DFT results

MACE-MPA-0 (machine-learned potential) gives rhombohedral ordered Zn0.8Hg0.2Te (R3m) an enthalpy of formation of -0.4 eV atom⁻¹. DFT (PBEsol) predicts that cubic Mg2ScZn (F-43m) has an enthalpy of formation of -0.1 eV atom⁻¹. r²SCAN+SOC gives orthorhombic La4Au2Zn3Ag3 (Fmm2) (remark: doubtful: it includes the strain energy of another functional's geometry) an enthalpy of formation of -0.5 eV atom⁻¹. PBEsol+D3 predicts that Cd5MgS4Te2 (P3m1) has an enthalpy of formation of -0.7 eV atom⁻¹. r²SCAN+SOC predicts that tetragonal Cu2InGaSe4 (I-42m) has an enthalpy of formation of -0.6 eV atom⁻¹. OFR2 gives cubic K2AgRhF6 (Fm-3m) an enthalpy of formation of -2.0 eV atom⁻¹. DFT (PBEsol) gives rhombohedral Ti3VC2 (R-3m) an enthalpy of formation of -0.7 eV atom⁻¹. DFT (PBEsol) predicts that TaTi2Mo5 (I4/mmm) has an enthalpy of formation of -0.1 eV atom⁻¹. RPA@r²SCAN predicts that cubic NbVMo2 (Fm-3m) has an enthalpy of formation of -0.1 eV atom⁻¹. DFT (PBEsol) predicts that hexagonal Ti6HfSiC4 (P-6m2) has an enthalpy of formation of -0.8 eV atom⁻¹. HSE06 hybrid DFT gives Sr2Al3 (Fdd2) an enthalpy of formation of -0.2 eV atom⁻¹. HSE06 hybrid DFT predicts that monoclinic ZrWTi2Si4 (Pm) (remark: doubtful: it includes the strain energy of another functional's geometry) has an enthalpy of formation of -0.6 eV atom⁻¹. r2SCAN meta-GGA predicts that trigonal HfNi2P2 (P-3m1) has an enthalpy of formation of -0.9 eV atom⁻¹. HSE06 hybrid DFT gives rhombohedral Sc2In2N (R-3m) (remark: doubtful: it includes the strain energy of another functional's geometry) an enthalpy of formation of -1.0 eV atom⁻¹. r2SCAN meta-GGA gives trigonal SrSc2TiO6 (P-3m1) an enthalpy of formation of -3.3 eV atom⁻¹. DFT (PBEsol) gives trigonal Ti3Ta3Al2C4 (P3m1) an enthalpy of formation of -0.8 eV atom⁻¹.